{"compound": "Ag1 Ir1 S2", "space_group": "#164", "method": "r2SCAN+D3(BJ)-ATM", "mh* (harmonic average over directions) [m_e]": 0.408}
{"compound": "BaSrSn2Se4", "space_group": "P2/m", "method": "WC", "remark": "doubtful", "mh* (harmonic average over directions) [m_e]": 0.284}
{"compound": "AlB4N3P2", "space_group": "Imm2", "method": "DFT (r2SCAN)", "mh* (harmonic average over directions) [m_e]": 0.428}
{"compound": "Ag1 B1 S1 Se1", "space_group": "#24", "method": "DFT (r2SCAN)", "remark": "doubtful", "mh* (harmonic average over directions) [m_e]": 0.991}
{"compound": "In3NbS4", "space_group": "I-43m", "method": "r2SCAN+rVV10", "mh* (harmonic average over directions) [m_e]": 1.462}
{"compound": "Pb3 Se5 Te1 Zn3", "space_group": "#156", "method": "DFT (r2SCAN)", "mh* (harmonic average over directions) [m_e]": 0.373}
{"compound": "Ge1 Hf1 O8 Si2", "space_group": "#35", "method": "LMBJ", "mh* (harmonic average over directions) [m_e]": 2.012}
{"compound": "Cd1 O6 P2", "space_group": "#162", "method": "DFT (PBEsol)", "mh* (harmonic average over directions) [m_e]": 1.361, "Hill-averaged shear modulus GH [GPa]": 88.22, "modulus of elasticity (Hill average) [GPa]": 227.3, "elastic modulus C11 [GPa]": 437.9, "elastic modulus C12 [GPa]": 152.5}
{"compound": "La1 Rb2 Te4 Y1", "space_group": "#10", "method": "DFT (r2SCAN)", "mh* (harmonic average over directions) [m_e]": 0.450}
{"compound": "H1 I1 O1 Sr1", "space_group": "#186", "method": "SCAN+rVV10", "mh* (harmonic average over directions) [m_e]": 0.858}
{"compound": "Y2In2GaN5", "space_group": "R-3m", "method": "DFT (PBEsol)", "mh* (harmonic average over directions) [m_e]": 0.654, "Hill-averaged shear modulus GH [GPa]": 70.64, "modulus of elasticity (Hill average) [GPa]": 187.2, "elastic modulus C11 [GPa]": 310.1, "elastic modulus C12 [GPa]": 135.8}
{"compound": "Al1 In1 N4 Sc2", "space_group": "#156", "method": "DFT (PBEsol)", "mh* (harmonic average over directions) [m_e]": 0.614, "Hill-averaged shear modulus GH [GPa]": 49.87, "modulus of elasticity (Hill average) [GPa]": 134.5, "elastic modulus C11 [GPa]": 240.9, "elastic modulus C12 [GPa]": 129.4}
{"compound": "Ba2AlNbO6", "space_group": "Fm-3m", "method": "SCAN+rVV10", "remark": "doubtful", "mh* (harmonic average over directions) [m_e]": 1.220}
{"compound": "Bi1 K1 O8 W2", "space_group": "#82", "method": "DFT-LDA", "mh* (harmonic average over directions) [m_e]": 2.629}
{"compound": "In1 N4 Sc2 Y1", "space_group": "#99", "method": "TASK", "mh* (harmonic average over directions) [m_e]": 0.429}
{"compound": "Ge3Si11", "space_group": "R3m", "method": "DFT (r2SCAN)", "mh* (harmonic average over directions) [m_e]": 0.193}
{"compound": "Bi2 Na1 Rb1 S4", "space_group": "#5", "method": "optB86b-vdW", "mh* (harmonic average over directions) [m_e]": 1.667}
{"compound": "Ba3SrCa4Sn4", "space_group": "Pm", "method": "DFT (r2SCAN)", "mh* (harmonic average over directions) [m_e]": 0.433, "maximum zone-centre vibrational frequency of the computational cell [cm⁻¹]": 176.0, "ΔH_mix relative to BaCaSn (Pnma) and SrCaSn (Pnma) [meV/atom]": 2.907}
{"compound": "Cu1 O6 Sr4 Zn1", "space_group": "#12", "method": "TASK", "remark": "doubtful", "mh* (harmonic average over directions) [m_e]": 2.048}
{"compound": "Au1 Ba2 P1", "space_group": "#160", "method": "DFT (r2SCAN)", "remark": "doubtful", "mh* (harmonic average over directions) [m_e]": 4.564}
{"compound": "As1 Ca1 F1 Zn1", "space_group": "#129", "method": "rev-vdW-DF2", "remark": "doubtful", "mh* (harmonic average over directions) [m_e]": 0.350}
{"compound": "S1 Se2 Te1 Zn4", "space_group": "#121", "method": "DFT (r2SCAN)", "mh* (harmonic average over directions) [m_e]": 0.335}
{"compound": "Bi1 Li1 Sr1", "space_group": "#194", "method": "SCAN", "mh* (harmonic average over directions) [m_e]": 0.128}
{"compound": "Cs2AsNO6", "space_group": "Pmm2", "method": "DFT (PBEsol)", "remark": "doubtful", "mh* (harmonic average over directions) [m_e]": 9.271}